DFT results

At the revPBE level, L10 NiCu (remark: without LO-TO splitting) shows a highest optical phonon frequency at Γ of 262 cm-1.
According to PBE+D3(BJ), Nb₂S₂TeSe (R3m, #160) ((0001) plane strained biaxially by -1.5%) has a unit-cell parameter a of 3.371 Å, a unit-cell edge length c of 73.95 Å, a ρ of 6.249 g/cm^3, an average nearest-neighbor distance ⟨d_NN⟩ of 2.527 Å, a minimum first-shell distance around Se of 2.601 Å and a maximum distance from Se to its first-shell neighbors of 2.603 Å.
At the rev-vdW-DF2 level, fcc ScH₂ shows a computed E_gap of 0.00 eV.
At the r2SCAN level, Fe₇CoMnNi₅ (P4mm, #99) shows a magnetic moment per atom of 1.94 Bohr magnetons per atom.
According to PBEsol, SrPd2Ge2 (I4/mmm) (on the lattice of SrNi2Ge2) has an average nearest-neighbor distance ⟨d_NN⟩ of 2.592 Å and an average distance from the Pd site to its 4 nearest neighbors of 2.447 Å.
At the r2SCAN level, Ga₇Te₁₀ (R32, #155) (pressure: 4 GPa) shows a computed E_gap of 1.07 eV.
According to r2SCAN, B2NP (P3m1) has a computed E_gap of 0.64 eV.
According to PBEsol, orthorhombic-I HfO₂ (Pbca, #61) ((001) plane strained biaxially by -1.6%) has a strain energy of 8.651 meV atom⁻¹ and an average in-plane stress (tensile positive) of -7.336 GPa.